First-principles data

formula	space group	case	functional	remark	ionization potential [eV]
NbSiC2	R3m	(11-20) surface, 6.4 Å film	DFT (PBE)	-	4.09
alpha-cristobalite-like carbon dioxide(100) slab	-	thickness t = 6.1 Å	DFT (PBE)	-	9.36
GaAlP2	R3m	(11-20) surface, 5.8 Å film	DFT (PBE)	-	5.58
MoWO6	Pmn2_1, orthorhombic	two-dimensional crystal, number of layers: 1	r2SCAN+rVV10	doubtful	8.51
AlGaN2(11-20) slab	P3m1, trigonal	thickness t = 7.9 Å	DFT (LDA)	-	5.92
orthorhombic magnesium silicon nitride(100) slab	-	thickness t = 10.6 Å	PW91	-	4.80
SrCd2Sb2	P-3m1	(11-20) surface, 9.6 Å film	DFT (PBEsol)	-	3.88
beta-plumbous oxide	-	two-dimensional crystal, number of layers: 1	DFT (LDA)	-	5.10
potassium aluminium molybdate (KAlMo2O8)	P-3m1, trigonal	(10-10) facet, thickness t = 4.9 Å	DFT (r2SCAN)	-	6.49
diyttrium triselenide (Y2Se3)	R-3m, rhombohedral	two-dimensional crystal, 2-layer	PBE+D3(BJ)	-	6.52
HfSnO3	-	two-dimensional crystal	DFT (PBEsol)	-	5.52
GaIn2AsSb2(11-20) slab	P3m1, trigonal	thickness t = 6.6 Å	DFT (PBE)	-	4.70